First-principles data

crystal	symmetry	case	theory	remark	result
the reaction TiI4* + AlCl3* → AlCl3I* + TiI3* on Al-terminated γ-TiAl(110)	-	-	RPBE//rev-vdW-DF2	this method puts whole depositions too far uphill; may include the slab's own magnetism; an adsorbed state has a lower form, perhaps behind a barrier	reaction energy relative to isolated adsorbed species, without coadsorbate interactions -0.58 eV
HfZrO<sub>4</sub>	Pc	interstitial H atom neighboring Hf-site Al (H<sub>i</sub>–Al<sub>Hf</sub>), polar orthorhombic phase, Hf and Zr in alternate (001) planes, charge 0, C1 symmetry, local vibrational mode: the highest of 2, mainly a stretch of O-H	PBEsol at r2SCAN's lattice	-	mode frequency (harmonic) 3247 cm⁻¹
PH3 adsorbed on bare Si(100), with buckled dimers (p(2×2))	-	coverage 0.85 per nm², intact	ωB97M-V//r2SCAN+rVV10	the same calculation in r2SCAN+rVV10 missed its lab check	electronic adsorption energy ΔE<sub>ads</sub>, exothermic negative -1.26 eV
polar Pca2₁ phase of ZrO<sub>2</sub> with 3.12 cat.% Ba and compensating vacancies on 1.56% of O sites	-	(001) thin film, in-plane biaxial strain -3%, one Zr<sub>31</sub>BaO<sub>63</sub> quasirandom supercell, homogeneous ferroelectric switching along the Pbcm path in which O²⁻ penetrates the cation planes	GGA-PBEsol	the same calculation in r2SCAN+rVV10 missed its lab check; real films switch at far lower fields	E<sub>c</sub>,int from the path's maximum slope, forward direction 17.7 MV/cm; ideal coercive field from the steepest point of the switching energy profile, backward 15.1 MV/cm
hydrogenated amorphous silicon carbonitride (SiCN:H) with 39% H (modelled as Si36N22C28H54)	-	reaction Si-CH3 + H2 → Si-H + CH4 of one molecule with one Si-CH3 bond, at one 1.87 Å bond picked as typical, with the attacked Si bonded to 2 N and 2 C, and the leaving C to 3 H and 1 Si at angles of 107°, 111° and 115° to the bond	r2SCAN+rVV10	this method missed its lab check on reaction energies; the glass is a bond-switching model	reaction energy (relative to the gas-phase molecule and pristine glass, by-product in the gas phase, negative if exothermic) -0.19 eV
Y/Ta co-substituted Pca2₁ ZrO<sub>2</sub> (Y on 6.25% of cation sites, Ta on 6.25% of cation sites)	-	film constrained in plane to the (001) net of the polar phase, biaxially strained by -2%, own lowest-energy orientation, alloy modeled by one Zr<sub>28</sub>Y<sub>2</sub>Ta<sub>2</sub>O<sub>64</sub> SQS	r²SCAN	not checked against measurements	shortest edge length of the pseudo-cubic unit cell 4.978 Å; intermediate edge length of the pseudocubic cell 5.184 Å; longest pseudocubic lattice parameter 5.309 Å
the gas-phase dissociative electron attachment e⁻ + SnH3I → SnH2I + H⁻	-	-	B2GP-PLYP-D3(BJ)//ωB97X-D3(BJ)	not checked against measurements	thermochemical threshold E<sub>th</sub>(0 K) 2.49 eV
interstitial H in amorphous In-Ga-Zn oxide (In:Ga:Zn = 2:2:1)	-	168-atom sample no. 1, Fermi level at the conduction band minimum, against ½H2	r²SCAN	a learned potential made the glass; the activation energy is too high, to judge by measurements	ΔE<sub>f</sub>(min) + ΔE<sub>m</sub>(long-range) for charge state +1 0.12 eV
reaction Mo(N(CH3)2)4(g) → Mo(s) + 4 CH3NCH2(g) + 2 H2(g)	-	-	CCSD(T) with measured sublimation enthalpies	-	enthalpy change of the reaction at 298 K 1.97 eV
an extra Sn atom in amorphous TaC	-	relaxed from the largest voids, mean over sites	RPBE on r2SCAN geometries	the same calculation in r2SCAN missed its lab check; a learned potential made the glass; the glass settled further at some sites; some hops don't start from their lowest state; single hops understate the barrier to diffusion	lowest single-hop migration barrier 2.19 eV; insertion energy at the transition state of the easiest hop, with respect to bulk Sn 3.70 eV
amorphous InGaZnO_x (In/Ga/Zn molar ratio 3/2/1)	-	O atom (bonded to 1 In, 1 Ga and 2 Zn at 1.87 to 2.20 Å), defect-free, melt-quenched sample 1	r2SCAN with semicore states	such values missed their lab check; a learned potential made the glass	¹⁷O C_Q -2.21 MHz
wet-etch step in which liquid water breaks the Si-H bond of the silicon model cluster Si(SiH<sub>3</sub>)<sub>2</sub>F-H	-	pure water, 3 explicit water molecules added, via the associative pathway	ωB97M-V/C-PCM//B3LYP-D4	this method missed its lab check	Gibbs free energy of association of the separated reactants into the reactant complex at 25 °C 18.6 kJ/mol; Gibbs free energy change for forming the intermediate adduct from the separated reactants at 25 °C 78.6 kJ/mol; Gibbs energy change from the separated reactants to transition state 2 (Si–H bond scission accompanied by hydrogen transfer) at 25 °C 82.2 kJ/mol; ΔG of the product complex vs. separated reactants (25 °C) -65.2 kJ/mol
a-InZnO (In:Zn = 2:1)	-	O atom (neighbours In at 2.13 Å (which has 6 O), In at 2.16 Å (4 O), In at 2.20 Å (5 O), In at 2.57 Å (6 O); 2.88 Å from the defect) at an O vacancy holding one H (charge -1; as H on metal; the missing O was bonded to 3 In; nearest metals In at 2.0 Å, In at 2.0 Å, In at 2.2 Å, In at 3.3 Å and In at 3.8 Å)	r2SCAN ΔSCF	not checked against measurements; a learned potential made the glass; the structure isn't a minimum in HSE06; it may ionize in a larger cell; metals trap two of the electrons, and in HSE06 such forms are almost never as stable as charge +1; includes a lasting rearrangement of the glass; without the cell's charged background, about 0.2 eV higher per unit of positive charge	ΔE<sub>B</sub>(O 1s) with respect to the pristine-film O average 0.00 eV
gas-phase dissociative ionization e⁻ + CuCp(NH3) → Cu(NH3)⁺ + Cp + 2 e⁻	-	-	r2SCAN-D4//ωB97X-D3(BJ)	not checked against measurements	thermochemical threshold E<sub>th</sub>(0 K) 9.24 eV
amorphous In-Ga-Zn oxide (In:Ga:Zn = 1:3:6)	-	In atom (bonded to 4 O; to 5 O without the defect; 3.82 Å from the defect) at an O vacancy holding one H (charge -1; as H on metal; the missing O was bonded to 1 Ga and 2 Zn; nearest metals Ga at 1.5 Å, Zn at 1.7 Å, Zn at 1.8 Å, Zn at 2.7 Å and Ga at 3.3 Å)	LAK on r2SCAN geometries	such values missed their lab check, which had only other elements; a learned potential made the glass; metals trap two of the electrons, and in HSE06 such forms are almost never as stable as charge +1	QCC C_Q for In-115 -279 MHz
isolated Be⁰–Ti⁰ atom pair	-	lowest-energy state found, with respect to the isolated atoms	scalar-relativistic r2SCAN	not checked against measurements; r2SCAN's free Ti atom has a configuration that isn't the lowest in CCSD(T)	V(r = 2 Å) -0.344 eV; V(r = 2.2 Å) -0.849 eV
aqueous cleavage of the Ge-N bond of Ge(OH)3-NHGeH3 (a cluster model of germanium oxynitride) by HCl	-	3 more waters included explicitly, 1 mol dm⁻³ etchant with its components already associated, proceeds associatively	ωB97M-V/C-PCM//B3LYP-D4	this method missed its lab check	Gibbs free energy of association of the separated reactants into the reactant complex at 25 °C -20.8 kJ/mol; Gibbs free energy of the first transition state (Ge-Cl bond formation) relative to the separated reactants at 25 °C -23.5 kJ/mol; Gibbs free energy change for forming the intermediate adduct from the separated reactants at 25 °C -33.3 kJ/mol; ΔG<sub>TS2</sub> relative to the free reactants (Ge-N breaking, T = 25 °C) 9.7 kJ/mol; ΔG of the product complex vs. separated reactants (25 °C) -35.6 kJ/mol
bare Cu(111) vs. a-SiO<sub>2</sub> (4.1 OH/nm²)	-	initial uptake of (cyclopentadienyl)tris(dimethylamido)hafnium after the inhibitor 1,3-dimethylimidazol-2-ylidene (100 Pa; a full layer wherever it stays), precursor pressure of 10 Pa	transition-state theory on r2SCAN+rVV10 (no better than guessing on published processes)	this method missed its lab check on sticking probabilities; first steps on ideal surfaces, not a film's selectivity; one patch of a glass that a learned potential made; the slab has a lower form; this approach missed its lab check on selectivity; uptake on Cu(111) is rough; uptake on SiO2 may be too high	lg of the substrate-to-substrate uptake rate ratio, Cu(111) divided by SiO<sub>2</sub>, T = 150 °C -17.5; lg of the substrate-to-substrate uptake rate ratio, Cu(111) divided by SiO<sub>2</sub>, T = 250 °C -15.4; lg of the substrate-to-substrate uptake rate ratio, Cu(111) divided by SiO<sub>2</sub>, T = 350 °C -13.9
unmodified cobalt (0001)	-	ordered monolayer of the sulfonic acid C4H10O3S (R-SO3H → RSO3* + ½ H2, R = butyl)	rev-vdW-DF2	not checked against measurements; a small difference, which magnifies errors	grafting energy per additional molecule between grafting densities of 3.17 and 3.81 nm⁻² (negative = favourable) -1.1 eV; grafting energy per additional molecule between grafting densities of 3.81 and 4.76 nm⁻² (negative = favourable) -1.9 eV
the gas-phase ion-pair formation e⁻ + TaCl(OMe) → TaCl⁻ + OCH3⁺ (rearranged) + e⁻	-	-	ωB97M-V//ωB97X-D3(BJ)	not checked against measurements; a ground state's spin is unsure; spin-contaminated	thermochemical threshold E<sub>th</sub>(0 K) 11.41 eV
gaseous Cu(nacnac)(NH3)	-	nacnac: N,N'-dimethyl-2,4-pentanediiminato	PBE0-D3(BJ)	-	electric dipole moment 4.64 D; HOMO level -4.50 eV; calculated HOMO–LUMO gap 3.69 eV; zero-point vibrational correction 606.5 kJ/mol; standard molar entropy at 298 K 518 J/(mol K); calculated harmonic wavenumber of the strongest IR absorption band 1541 cm⁻¹
slab model of the orthorhombic Pca21 ZrO<sub>2</sub> (001) surface (free-standing, 6 cation layers)	-	polar axis c, with 2 × (O added as a peroxide) on each face per 27 Å² cell, faces named by its polarization as cut	r2SCAN+rVV10	not checked against measurements; the film left that phase as it relaxed, and what it became depends on the search	mean M–(μ_3-O) bond distance on the face with positive bound charge 2.07 Å; avg. Bader charge of O (CN = 3, +P surface) -1.30 e; mean M–(μ_4-O) bond distance on the face with positive bound charge 2.24 Å; avg. Bader charge of O (CN = 4, +P surface) -1.37 e; mean bond length of peroxide O bound to 1 cation (at the polarization's positive face) 2.02 Å; mean Bader charge of peroxide O bound to 1 cation (at the polarization's positive face) -0.51 e
amorphous InGaZnO_x (In/Ga/Zn molar ratio 10/1/1)	-	O atom (of those within 4 Å) whose 1s level changes most at an O vacancy (charge 0)	LAK with a full core hole on r2SCAN geometries	such values missed their lab check; a learned potential made the glass; most sites may ionize in a larger cell; some sites include a lasting rearrangement of the glass	shift in the O K-edge absorption threshold from that of the same atom with no defect, average of 14 sites -0.43 eV; O K-edge absorption onset shift relative to the same atom without the defect, minimum over 14 sites -0.75 eV; defect-induced shift of the O K-edge XAS onset for the same atom (highest of 14 sites) 0.25 eV; 1σ spread in the O K-edge onset shift across 14 sites 0.25 eV; mean shift of the O K-edge absorption onset for the 3 sites coordinated by 2 In and 1 Ga, relative to the same atom in the defect-free structure -0.55 eV; shift of the onset of the O K-edge absorption (relative to the same atom without the defect, mean over the 5 sites where it's bonded to 4 In) -0.38 eV
the gas-phase dissociative electron attachment e⁻ + CH2NH2 → NH2CH + H⁻	-	parent molecule: aminomethyl radical	B2GP-PLYP-D3(BJ)//ωB97X-D3(BJ)	not checked against measurements	thermochemical threshold E<sub>th</sub>(0 K) 2.63 eV